{"formula": "UFe4Al8", "sg": "I4/mmm", "xc": "DFT-LDA", "cell volume per atom [Å³ per atom]": 13.6}